formula	space group	case	functional	remark	result
Al2Co3Mo	P4/mmm, no. 123	-	r2SCAN-L	-	density of electronic states g(E) within roughly 0.2 eV on either side of the Fermi level 0.479 states/eV per atom
PtBaS6	P-1, no. 2	neutral missing S atom (VS) (next to 1 S), 24-site supercell, all Δμ = 0 relative to the elemental phases	GGA-PBEsol	-	defect formation energy 0.19 eV
Y6AsSe5(010) surface	C2/m, no. 12	18.1 Å slab	r2SCAN+SOC	-	E_vac − E_F 2.64 eV
SnHfSc	P4/nmm, no. 129	-	PET-OMat-S (machine-learned potential)	-	bulk elastic modulus 77 GPa
AlGaInN3	P6_3mc, no. 186	Pb at the In position (PbIn), 1 out of 8	SevenNet-0 (machine-learned potential)	-	substitution energy 1.77 eV
Sr2GaSbP	P21/m	(100) surface, 7.0 Å film	GGA-PBEsol	-	surface energy γ 0.34 J/m2
Rh4Mg8Ca	C2/m, no. 12	-	r²SCAN	-	density of electronic states g(E) within roughly 0.4 eV on either side of the Fermi level 0.490 states/eV per atom
AgNiPt2	R-3m, no. 166	-	PET-OMat-S (machine-learned potential)	-	volume 14.9 Å^3/atom
USiS	P4/nmm	neutral H interstitial, 24-atom cell, from the pure elements	GGA-PBEsol	-	defect formation energy 0.18 eV
Mo3WNb(100) surface	I4mm, no. 107	6.3 Å slab	GGA-PBEsol	-	density of electronic states g(E) within roughly 0.2 eV on either side of the Fermi level 1.051 states/eV per atom
InNi2La(10-10) surface	P6_3/mmc, no. 194	11.5 Å slab	GGA-PBEsol	-	density of electronic states g(E) within roughly 0.2 eV on either side of the Fermi level 0.756 states/eV per atom
InCuPd4(010) surface	C2/m, no. 12	7.6 Å slab	r²SCAN	-	E_vac − E_F 4.74 eV
VHf4C5	I4/mmm, no. 139	neutral missing vanadium atom (Va_V), 50-site supercell, all Δμ = 0 relative to the elemental phases	MACE-MPA-0 (machine-learned potential)	-	defect formation energy 4.46 eV
Y3Zn2Al7	R-3m	neutral Zn-on-Al antisite (6-fold site), 48-atom cell, from the pure elements	LDA	doubtful: it includes the strain energy of another functional's geometry	defect formation energy 0.04 eV
Mg4FeRh5	P4/mmm	-	GGA-PBEsol	-	volume 14.3 Å^3/atom
LaCoGa6	P4/mmm	neutral Ga vacancy (next to 2 Co and 3 Ga), 32-atom cell	r2SCAN+rVV10	-	density of electronic states g(E) within roughly 0.4 eV on either side of the Fermi level 0.445 states/eV per atom
TaZr5Ge4	P4/m, no. 83	In at the Ge position (InGe), 1 out of 12	optB88-vdW	-	density of electronic states g(E) within roughly 0.4 eV on either side of the Fermi level 0.667 states/eV per atom
Al2HgSe2	C2/m, no. 12	-	PBE0+SOC	-	volume 29.7 Å^3/atom
Bi3Mg4Li4As	P-43m, no. 215	-	GGA-PBEsol	-	electron effective mass 0.06 m₀
Ca2SrTe3	P-3m1, no. 164	P at the Te position (PTe) (next to 6 Ca), 8.33% P substitution	DSH	doubtful: differences from other cells or methods may come from unequal k-meshes, smearings or other settings	highest spin moment of any atom 0.269 μ_B
AgRu5Y6(001) surface	Immm, no. 71	21.5 Å slab	HSE	-	calculated band-gap energy 0.00 eV
TiSiC2	P63mc	Ga substituting for Si, 1 in 8	r²SCAN	-	substitution energy 2.16 eV
NbNiP2(11-20) surface	P6_3/mmc, no. 194	8.4 Å slab	HSE	-	E_vac − E_F 4.54 eV
AuRh2Mg8	P-1, no. 2	neutral missing Mg atom (VMg) (next to 1 Au, 6 Mg and 3 Rh), periodic cell with 33 atoms	r²SCAN	-	density of electronic states g(E) within roughly 0.4 eV on either side of the Fermi level 0.377 states/eV per atom
NiSiP2	P3m1, no. 156	Sn at the Si position (SnSi), 25% Sn substitution	HSE	-	density of electronic states g(E) within roughly 0.4 eV on either side of the Fermi level 0.246 states/eV per atom
Ca3Sr4	-	slab model of the (110) surface, parent-cubic {110} orientation, thickness of about 10 Å, with replacement of the outermost calcium by barium	GGA-PBEsol	-	E_vac − E_F 2.61 eV
Zn3S2Te	Imm2	neutral Zn vacancy (next to 3 S and 1 Te), 30-atom cell	DD-r2SCANH	-	highest spin moment of any atom 0.150 μ_B
RuOsTiSi	F-43m, no. 216	-	r²SCAN	-	density ρ 11.36 g cm⁻³; mean nearest-neighbour distance 2.593 Å; average distance from Ru to its 8 nearest neighbors 2.593 Å; average distance from Os to its 8 nearest neighbors 2.593 Å
Al2Ag3Au8	Cmmm, no. 65	-	r²SCAN	-	calculated band-gap energy 0.00 eV
ZnBeS2	I-42d, no. 122	neutral missing Be atom (VBe), periodic cell with 32 atoms	r²SCAN	doubtful: the moment doesn't fit the electron count, so bands are partly filled on this k-mesh	calculated max. energy gap near E_F 3.156 eV; calculated E_LUMO − E_HOMO 0.000 eV
Zn4YMg8	C2/m, no. 12	neutral missing Y atom (VY), 52-site supercell, all Δμ = 0 relative to the elemental phases	LDA	doubtful: it includes the strain energy of another functional's geometry	defect formation energy 2.54 eV
SrPb3S4	Cmmm	Sb substituting for S (next to 5 Pb and 1 Sr), 1 in 16	HSE12s	doubtful	total spin moment per cell 0.500 μ_B; highest spin moment of any atom 0.200 μ_B